First-principles data

crystal & symmetry & case & method & remark & result \\
\hline
beta-gallium oxide & - & pair made of an oxygen vacancy defect and calcium on the gallium site, CN(Ga site) = 6 O at 2.00 Å on average, CN(O site) = 3 Ga at 1.87 Å on average, total moment 1 μ_B in the 0 charge state and 0 μ_B in the -1 charge state, using the metastable structure of the 0 charge state & HSE06 & one charge is never the lowest (negative U) & ε(0/−) − E_v 2.22 eV; E_c − ε(0/−) 1.99 eV \\
surface-hydroxylated m-HfO2(001) (7.6 OH_br/nm²) & - & surface Hf atom (bonded to 6 O, and to F of the adsorbate; 1.1 Å below the adsorbate-free surface's top heavy atom) beside intact adsorbed XeF2, surface concentration Γ = 0.95 nm⁻² & r2SCAN+rVV10 & at best metastable, as a reacted form is lower & shortest Hf–O bond length 1.98 Å; Hf-O bond length (max) 2.23 Å; interatomic distance of the Hf-F bond (substrate to adsorbate) 2.35 Å \\
ordinary-density a-SiO2 from a bond-switching model, with one extra Ir atom & - & charge +2, Fermi level at the gap centre, ⟨lowest-energy site⟩ averaged over the simulation cells & HSE06 on r2SCAN geometries & not checked against measurements; the glass is a bond-switching model & solution energy relative to a free Ir atom 0.27 eV \\
GaAl7N8 & #8 & argon interstitial defect, ordered alloy & r2SCAN & the spin is unsure; a lower state may be missing; the guest may have taken a host atom's site & number of singly occupied orbitals in the +3 charge state 1; local magnetic moment on the Ar atom in charge state +3, within its PAW sphere 0.00 μB \\
V_Ga decorated with H near the a-HfO2/a-InGaZnO4 interface & - & at a depth of 1.0 Å in amorphous InGaZnO4 from interface 1 & HSE06 & one site in one model; a metastable level; the glass itself may hold the carrier; includes a wider rearrangement of the stack; an unsure charge correction; its depth differs with its charge; this method missed its lab check & E_t − E_v (+2/+1), a-InGaZnO4 0.78 eV \\
gas-phase dissociative ionization e⁻ + MnCp(CO)2(CNMe) → MnCp(CO)2⁺ + CNMe + 2 e⁻ & - & CNMe: methyl isocyanide & ωB97M-V//ωB97X-D3(BJ) & far from the other functionals; the double hybrid and the other functionals disagree; a ground state's spin is unsure & thermochemical threshold at 0 K 8.35 eV \\
m-zirconia & - & pair made of nitrogen on the oxygen site and fluorine on the oxygen site, charge +1, spin 1/2, on the O site with 3 Zr at a mean 2.09 Å and the O site with 3 Zr at a mean 2.09 Å, about C1 symmetry, nucleus: F with 3 Zr at 2.17 to 2.35 Å, part of the defect, 2.6 Å from the atom with the most spin & HSE06 & this charge is never the stable one; in a test radical the isotropic part was over 25% off the all-electron value & ¹⁹F isotropic hyperfine interaction A_iso -7.38 MHz; anisotropic ¹⁹F hyperfine constant b (A∥ = a + 2b) -2.59 MHz \\
β-Si3N4 & P63/m & Pd on Si's site, charge +1, spin 1/2, about Cs symmetry, nucleus: Si with 4 N at 1.71 to 1.75 Å, 3.13 Å from the atom with the most spin & HSE06 & the isotropic part lacks core polarization & isotropic ²⁹Si hyperfine parameter A_iso -5.28 MHz; A_dip(²⁹Si) (A∥ = A_iso + 2A_dip) -1.41 MHz \\